Formula & Space group & Case & Functional & Remark & Result \\
\hline
Bi2AuSr & P4/nmm & (100)-oriented surface, 9.5 Å thick layer & DFT-r2SCAN & - & surface energy 0.41 J/m2 \\
Ge8S3Se4Te & Pm & - & mBEEF & - & computed widest gap near the Fermi level 1.131 eV; computed gap between filled and empty levels 1.131 eV \\
Ti3NbO8 & C2/m & - & r2SCAN+rVV10 & doubtful: the average over energy may be far from the value at the Fermi level itself, and can even change the other way & density of states within about 0.4 eV of the Fermi level 0.483 states/eV per atom \\
ZnBa2 & - & (110) surface slab, t ≈ 12 Å, outermost Ba atoms replaced with Hf & HSE12 & - & density of states within about 0.2 eV of the Fermi level 0.545 states/eV per atom \\
ZrMgSe2 & P6_3/mmc & (11-20)-oriented surface, 9.3 Å thick layer & HISS & - & electron affinity 3.53 eV \\
RuBa2LiO6 & Fm-3m & Ba-site Ca (Ca_Ba), sublattice concentration 1/8 & MS0 & doubtful: it includes the strain energy of another functional's geometry & substitution energy 0.76 eV \\
Ru4VSc3 & P4/mmm & Sc-site Nb (Nb_Sc) (14-fold site), sublattice concentration 1/12 & DFT-PBEsol & doubtful & substitution energy -0.13 eV \\
Ta7Mo & P2/m & neutral Mo-on-Ta antisite (site 2 of 4), 32-atom cell & OFR2 & - & density of states within about 0.4 eV of the Fermi level 1.188 states/eV per atom \\
Pt5LaSb & P-1 & neutral Sb antisite on the Pt site (Sb_Pt) (site 1 of 5), relative to the pure elements, supercell of 42 atoms & DFT-r2SCAN & - & defect formation energy 0.00 eV \\
GaInZnMg6 & P-62c & - & MS2 & - & computed band gap 0.00 eV \\
Al4Cu & I4/mmm & (110)-oriented surface, 6.0 Å thick layer & DFT-PBEsol & - & work function 4.53 eV \\
Ga2La2Mg & P4/mbm & - & DFT-r2SCAN & - & lattice constant a 7.625 Å; lattice constant c 4.654 Å \\